At the hybrid DFT (HSE06) level, the (001) surface of SrSc2S4 (Pnma) (ending in S over Sr, from the bulk band edges) shows an electron affinity of 3.81 eV. According to hybrid DFT (HSE06), the α-cristobalite germania (001) surface (P4₁2₁2) (top layer O, then Ge, from the bulk band edges) has an electron affinity of 5.30 eV. At the DFT (r2SCAN) level, the (011) surface of ZnF2 (Pbcn) (ending in F over Zn, from the bulk band edges) shows an electron affinity of 3.70 eV. According to hybrid DFT (HSE06), the Ag₃SbS₄ (100) surface (Pmn2₁) (top layer AgS, then AgSbS₂, from the bulk band edges) has an electron affinity of 5.03 eV. According to DFT (r2SCAN), the ordered In₀.₂₅Al₀.₇₅As (100) surface (P4̄3m) (top layer In (out of InAl), then 2 As, from the bulk band edges) has an electron affinity of 2.96 eV. According to r²SCAN+rVV10, a (101̄) slab of magnesium tin telluride (MgSn₅Te₆) (C2/m) (top layer Te, then MgSn₅Te₄, from the bulk band edges) has an electron affinity of 3.77 eV. At the DFT (r2SCAN) level, the (010) surface of Ho3GaS6 (Cmc21) (ending in 2 S over S, from the bulk band edges) (remark: 4f levels left out) shows an electron affinity of 4.70 eV. At the hybrid DFT (HSE06) level, the brannerite-type copper metavanadate (010) surface (C2/m) (top layer CuV₂O₆, then CuV₂O₆, from the bulk band edges) shows an electron affinity of 4.93 eV. According to hybrid DFT (HSE06), a (001) slab of strontium rhodium oxide (SrRh₂O₄) (Pmmn) (top layer half a plane of Rh, then Sr, from the bulk band edges) has an electron affinity of 1.37 eV. According to r²SCAN+rVV10, the (101) surface of Mg2Cd2TeSe3 (C2) (ending in Mg over Cd2TeSe3, from the bulk band edges) has an electron affinity of 4.17 eV. At the hybrid DFT (HSE06) level, the (111) surface of AlCr5Se8 (F-43m) (ending in half a plane of Cr over Cr and 4 Se, from the bulk band edges) shows an electron affinity of 4.35 eV. At the hybrid DFT (HSE06) level, the ordered Sr₀.₅Ca₀.₅O₂ (100) surface (C2/m) (top layer O, then O and SrCa, from the bulk band edges) shows an electron affinity of 1.11 eV. According to hybrid DFT (HSE06), a (112̄0) slab of bismuth scandium vanadium oxide (BiScV₂O₈) (P3̄m1) (top layer 2 O, then BiScV₂O₄, from the bulk band edges) has an electron affinity of 4.76 eV. According to hybrid DFT (HSE06), the (10-10) surface of Hf2(CN2)N2 (P-3m1) (ending in half a plane of CN2 over HfN, from the bulk band edges) has an electron affinity of 2.17 eV. At the r²SCAN+U level, the (001) surface of MnAlCrO4 (Imma) (ending in half a plane of Mn over 2 O and 2 Al, from the bulk band edges) shows an electron affinity of 2.65 eV. According to DFT (r2SCAN), a (110) slab of titanium tin oxide (TiSn₇O₁₆) (Immm) (top layer 4 O, then TiSn₃, from the bulk band edges) has an electron affinity of 5.84 eV.